Calculated properties

## gallium nitride, B_Ga-Vac_Ga pair, charge -1, spin 1, about C1 symmetry, nucleus: Ga with 4 N at 1.93 to 1.99 Å, 1.99 Å from the atom with the most spin
HSE06 hybrid DFT results
remark: the isotropic part lacks core polarization
⁶⁹Ga isotropic hyperfine coupling: -48.9 MHz
b(⁶⁹Ga) (axial hf term, A∥ = a + 2b): -0.87 MHz

## beta-gallium oxide in #12, Fe_Ga, charge 0, spin 5/2, on the Ga site with 6 O at a mean 2.00 Å, about Cs symmetry, nucleus: Ga with 4 O at 1.83 to 1.86 Å, 3.3 Å from the atom with the most spin, mean of 2 alike
DD-PBE0 on HSE06 geometries results
remark: the isotropic part lacks core polarization
⁶⁹Ga isotropic hyperfine coupling: 4.88 MHz
b(⁶⁹Ga) (axial hf term, A∥ = a + 2b): 0.73 MHz